Computed values

crystal	space group	system	functional	result
Sb2Se2Te	R3m	P at the Sb position (P(Sb)) (next to 3 Se and 3 Te), substitution level 1/14	HSE06+D3(BJ)	theoretical maximum gap around the Fermi energy 0.519 eV; theoretical ε(lowest unoccupied) − ε(highest occupied) 0.519 eV
LaNiFeAl2	P4/nmm	-	MGGAC	DOS within ~0.4 eV of E_F 0.799 states/eV per atom; spin polarization around the Fermi energy -11.70 %; largest atomic spin magnetic moment 2.523 μB